Computed values

Formula & Symmetry & System & Method & Remark & Result \\
\hline
isolated Cu adatom on 1 ML pseudomorphic Co/Cu(100) & - & - & transition-state theory on PBEsol & not checked against measurements; the added element's arrangement is assumed; the prefactor is assumed, and may be tenfold off & per-path rate constant for adatom exchange with a surface atom at 25 °C 3e+06 s⁻¹; per-path rate constant for adatom exchange with a surface atom at 100 °C 5e+07 s⁻¹; per-path rate constant for adatom exchange with a surface atom at 250 °C 1.2e+09 s⁻¹; per-path rate constant for adatom exchange with a surface atom at 400 °C 7.2e+09 s⁻¹ \\
IGZO & P2/m, monoclinic & interstitial H atom, Ga and Zn ordered in rows, charge +1, C1 but nearly Cs symmetry, local vibrational mode: the 2nd highest of 3, a bend or wag of H across its bond to O & HSE06 at r²SCAN's lattice & - & harmonic frequency 876 1/cm \\
Ge(100)-(2×1), with one OH and one H on each dimer, and every OH on the same side of the row & - & band of the Ge-O stretch of O bonded to Ge and Si (mixed with the Si-O stretch of O bonded to Ge and Si; one mode per cell) at the reacting site after the step O-H* + SiMe3(NMe2) → O-SiMe3* + HNMe2, 1.3 nm² cell & r²SCAN+rVV10 & the product may have lower forms & mean bond length ⟨r⟩ of the stretching bonds 1.798 Å; axial component of the bond's Cartesian interatomic force constant 17.8 eV/Å²; assigned motion's contribution to the vibrational band 48 % \\
(10$\bar{1}$4) surface of FeCl$_2$ & - & reaction Fe* + 2 Cl* + H2(g) → Fe vacancy + FeHCl(g) + HCl(g) at a top Fe atom (originally bonded to 5 Cl), simulation cell with a 1.50 nm² cross-section parallel to the surface & RPBE//r²SCAN+rVV10 & r2SCAN+rVV10 missed its lab check on which materials etch; includes a rearrangement of the surface; its electronic state is in doubt; the vacancy's form may be peculiar to r2SCAN+rVV10 & total reaction energy per atom removed 1.85 eV \\
an O vacancy holding one H in amorphous Ga-Zn oxide (Ga:Zn = 1:1) & - & - & DD-PBE0 & a learned potential made the glass; not checked against measurements & std. dev. over sites of the lowest single-hop barrier, H from metal to hydroxyl, charge +1 0.28 eV; standard deviation over sites of the lowest single-hop migration barrier for H moving between metal atoms, charge state +1 0.84 eV \\
α-cristobalite SiO$_2$(101) with single silanols (one OH per surface Si) at 4.9 per nm² & - & reaction O-SiMe2(NMe2)* + OH → O-SiMe2(NMeCH2)* + H2O (hydrogen abstraction by a radical; following O-H* + SiMe2(NMe2)2 → O-SiMe2(NMe2)* + HNMe2; the grafted Si is bonded to one O of the surface), cell cross-section 1.63 nm² parallel to the surface & ωB97M-V//r²SCAN+rVV10 with a CCSD(T) cluster correction & not checked against measurements; no saddle was found & overall activation energy, largest rise from any state to a later one, with desorption included 0.21 eV \\
monoclinic hafnium dioxide & P2$_1$/c, monoclinic & Br on the O site, 3-fold Hf-coordinated O site, mean distance 2.08 Å, total magnetic moment 1 μB for q = 0 and 0 μB for q = -1 & hybrid DFT (HSE06) & - & generalised configuration coordinate offset ΔQ between the 0 and -1 charge states 1.86 amu^½ Å; largest atomic displacement between the 0 and -1 charge states 0.13 Å \\
I_Se point defect in suspended monolayer InSe & - & - & hybrid DFT (HSE06) & depends on the cell's size; such values missed their lab check & ε(0/-1) − E$_v$ 1.99 eV; E$_c$ − ε(0/-1) 0.28 eV; vacuum-referenced (0/-1) charge transition level -4.45 eV \\
H-Si(100)(2×1) with one Si-H bond on each dimer atom & - & recoil ejection of H from the surface, 3.724 eV primary knock-on atom H in the topmost position, 1 H–Si bond to the slab, directed along the normal toward vacuum, 1.18 nm² cell, 0 K, one simulation & r²SCAN molecular dynamics & - & normal kinetic energy of the H atom at 2.13 fs 2.63 eV; normal kinetic energy of the H atom at 4.9 fs 1.23 eV; normal kinetic energy of the H atom at 9.02 fs 0.55 eV; normal kinetic energy of the H atom at 14.83 fs 0.28 eV \\
monoclinic (P21/c) Hf0.5Zr0.5O2 with N on 9.38% of the anion sites and compensating vacancies on 4.69% of the O sites & - & stress-free, one quasi-random Hf16Zr16O55N6 cell & DFT (r2SCAN) & not checked against measurements & smallest pseudocubic lattice constant 5.172 Å; intermediate-length cell edge in the pseudocubic setting 5.179 Å; largest pseudocubic lattice parameter 5.317 Å \\
perovskite CaTiO3 & - & (001) film at 0% biaxial strain, space group Pnma, pseudocubic axes a ≤ b & DFT (LDA) & the same calculation in r2SCAN+rVV10 missed its lab check; r2SCAN+rVV10 missed a lab check of how strain shifts anatase's soft mode & ω$_{soft}$ (E ∥ a) 106 1/cm; wavenumber of the soft transverse optical phonon polarised along b 95 1/cm; soft-mode frequency ω$_s$ in the c direction 106 1/cm; soft-mode fraction of the ionic dielectric constant along a 0.26; fractional soft-mode contribution to ε$_{ion}$ along b 0.54; soft-mode dielectric strength normalised to the sum over all polar phonons (E ∥ c) 0.70 \\
MoOF$_4$* + AlH$_2$* → MoOF$_3$* + AlH$_2$F* on Mo(110) & - & - & harmonic transition-state theory on RPBE//rev-vdW-DF2 & - & log10 of the site-normalized forward rate constant in s⁻¹ at unit coverages, 200 °C 8.4; log10 of the site-normalized forward rate constant in s⁻¹ at unit coverages, 300 °C 9.1; log10 of the site-normalized forward rate constant in s⁻¹ at unit coverages, 400 °C 9.6; base-10 logarithm of the per-site reverse rate constant in s⁻¹ at 300 °C and unit coverages -6.5 \\
single adsorbed Ir atom on Ir(111) surface-alloyed with Mo to 25% of the top layer & - & - & RPBE & the same calculation in r2SCAN+rVV10 missed its lab check on metal adatoms; the added element's arrangement is assumed & E$_{ads}$ (vs. isolated atom, negative = bound) -5.425 eV \\
free pair of neutral aluminum and zirconium atoms & - & vs. E$_{cm}$, classical scattering on the repulsive part of V(r), lowest state found & scalar-relativistic LDA & not checked against measurements & σ$_m$ at 100 eV 3.79 Å²; σ$_m$ at 300 eV 2.15 Å²; σ$_m$ at 1000 eV 1.03 Å²; σ$_m$ at 3000 eV 0.486 Å² \\
dissociative attachment process e + TiCl$_4$(NH$_3$) → Cl⁻ + TiCl$_3$(NH$_3$) in the gas phase & - & - & PBE0-D3(BJ)//ωB97X-D3(BJ) & not checked against measurements & thermodynamic threshold energy at 0 K -0.33 eV \\
3C-silicon carbide & F$\bar{4}$3m, cubic & Na on the Si site, neutral defect with 3 unpaired electrons & r²SCAN + T-matrix and Boltzmann transport & this method missed its lab check; leaves out scattering by the defect's spin or reorientation; may not be converged in the phonon mesh; the change in the bonds probably reaches beyond the atoms calculated; rough, as it's largely extrapolated to long waves & k$_L$ (300 K, defect conc. 1e21 cm⁻³) 87.1 W/mK \\
beta-Si3N4 & P63/m & Sb on Si's site, charge 0, spin 1/2, about Cs symmetry, nucleus: Si with 4 N at 1.71 to 1.74 Å, 5.89 Å from the atom with the most spin, mean of 2 alike & hybrid DFT (HSE06) & this charge is never the stable one & N↑ − N↓ in the atom's Voronoi cell 0.003 electrons; s-orbital spin population in the atom's PAW sphere 0.001 electrons; PAW-sphere p spin population of the atom 0.001 electrons \\
free pair of neutral barium and lead atoms & - & unrestricted formalism, lowest electronic state obtained & scalar-relativistic r²SCAN & - & net unpaired electron count at an internuclear distance of 1.8 Å 0.00; net unpaired electron count at an internuclear distance of 2 Å 0.00; net unpaired electron count at an internuclear distance of 2.2 Å 0.00; net unpaired electron count at an internuclear distance of 2.4 Å 0.00; net unpaired electron count at an internuclear distance of 2.6 Å 2; net unpaired electron count at an internuclear distance of 2.8 Å 2 \\
the gas-phase reaction SbH2(NEt2) → SbH2 + NEt2 & - & - & CCSD(T)//PBE0-D3(BJ) & not checked against measurements & bond dissociation enthalpy at 298 K 202.7 kJ mol⁻¹ \\
wurtzite AlN with Sr on 8.33% of the cation sites and Ti on 8.33% of the cation sites & - & stress-free, one quasi-random Al40Sr4Ti4N48 cell & r²SCAN+rVV10 & - & crystallographic density 3.551 g cm⁻³; effective frequency of polar phonons polarised perpendicular to c 601 1/cm; effective polar phonon frequency (∥ c) 518 1/cm \\
interstitial H near the interface of Al2O3 on Si(001) & - & 7.9 Å into the Si from interface 2, the lower (001) face of Si against Al2O3, bonded to 2 Si at charge +1, bonded to 1 Si at charge -1 & hybrid DFT (HSE06) & one site in one model; shallow levels aren't counted & stable defect charge at E$_F$ − E$_V$ = 0, with E$_V$ that of Si 1 e; stable defect charge at the n-type limit of the Si gap (E$_F$ = E$_{CBM}$) -1 e \\
the gas-phase reaction Cr(acac)3 → Cr(acac)2 + acac & - & acac: acetylacetonato & a collision-limit estimate on ωB97M-V//PBE0-D3(BJ) & not checked against measurements & upper limit of log10 k∞ (k∞ in s⁻¹) at 200 °C -13.0; upper limit of log10 k∞ (k∞ in s⁻¹) at 300 °C -7.0; upper limit of log10 k∞ (k∞ in s⁻¹) at 400 °C -2.7 \\
reaction Ni(dmap)2(g) + 2 SiH4(g) → NiSi2(s) + 2 CH3N(CH3)CH2C(CH3)O(g) + 5 H2(g) & - & dmap: 1-dimethylamino-2-propoxide & CCSD(T) with measured sublimation enthalpies and rev-vdW-DF2's formation energy of the solid & - & enthalpy change of the reaction at 298 K -0.17 eV \\
α-aluminium oxide & R$\bar{3}$c, rhombohedral & Sb on the Al site, charge state -2, off-center Sb, free-carrier scattering neglected, defect concentration 1×10²⁰ cm⁻³, directionally averaged & PBEsol (partly with r²SCAN force constants) + T-matrix and Boltzmann transport & the same calculation in r2SCAN missed its lab check on dopants that give free carriers; the defect's scattering is probably a little low; may not be converged in the phonon mesh; the change in the bonds probably reaches beyond the atoms calculated & phonon thermal conductivity at 300 K with defect-induced force-constant changes but no mass difference 26.0 W/mK \\
reaction acac* → CH$_3$CCHC(CH$_3$)O* + O* on Co/Si-terminated CoSi(100) & - & acac: acetylacetonate & harmonic transition-state theory on rev-vdW-DF2 & this method missed its lab check on barriers; the barrier may be too low, as DFT didn't follow the whole path & log10 k$_f$(200 °C) in s⁻¹ 3.6; log10 k$_f$(300 °C) in s⁻¹ 5.1; log10 k$_f$(400 °C) in s⁻¹ 6.2; base-10 logarithm of the per-site reverse rate constant in s⁻¹ at 300 °C and unit coverages 5.0 \\
gas-phase reaction SnMe3(nPr) → SnMe3 + nPr & - & - & a collision-limit estimate on ωB97M(2)//PBE0-D3(BJ) & not checked against measurements & upper limit of log10 k∞ (k∞ in s⁻¹) at 200 °C -11.7; upper limit of log10 k∞ (k∞ in s⁻¹) at 300 °C -6.2; upper limit of log10 k∞ (k∞ in s⁻¹) at 400 °C -2.4 \\
carbon at the coincidence interface joining Cu(111) to bcc Ta(110) & - & A = 0.78 nm² per solute, coincidence lattice of 14:10 surface meshes, azimuthal rotation 10.2°, Ta strained by 3.1% and -2.7% & RPBE & the same calculation in r2SCAN missed its lab check; an idealized interface, with no sites tried inside the Ta; the conductor would break within itself first & Rice-Wang ΔW$_{sep}$ per solute, solute retained on the cleaved Ta surface (< 0 embrittling) -0.55 eV \\
aluminum & Fm$\bar{3}$m, cubic & H_i–H_i defect pair, separated by 2.79 Å, 1 host atom adjacent to both, 4 Al around each H, 108-site supercell & DFT (r2SCAN) & not checked against measurements & binding energy E$_b$ (positive values indicate an attractive interaction) -0.027 eV \\
free pair of neutral chromium and cobalt atoms & - & lowest electronic state found, head-on collision, vs. center-of-mass energy & scalar-relativistic Hartree-Fock & not checked against measurements & distance of closest approach r$_0$ at E = 3000 eV 0.3548 Å \\
restructured β-Ga$_2$O$_3$(010) surface, fluorinated with terminal and bridge-bonded F, onto which 5.8 HF per nm² have been adsorbed & - & removal of one surface atom as GaF3(g), simulation cell with a 1.37 nm² cross-section parallel to the surface & r²SCAN+rVV10 & not checked against measurements; a rebuilt layer, which a real surface needn't reach; an upper bound & E$_{rem}$, lowest value among the sites found, any ligands sourced from the surface 3.13 eV \\
gaseous YCl3(NCMe) & - & name: (acetonitrile)trichloroyttrium & ωB97X-D3(BJ) & - & Y Hirshfeld charge 0.67 e; net charge on each Cl atom from Hirshfeld population analysis -0.32 e; Hirshfeld charge on the acetonitrile ligand 0.29 e \\
AbA CaC AbA configuration of a MoS$_2$/WS$_2$/MoS$_2$ heterostack (bottom → top) & - & stacking notation starts at the bottom, capitals mark anions, common in-plane lattice imposed on the layers & optB86b-vdW & not checked against measurements & VB edge position relative to E$_{vac}$ on the upper side -5.514 eV; CBM vs. vacuum (top surface) -4.372 eV \\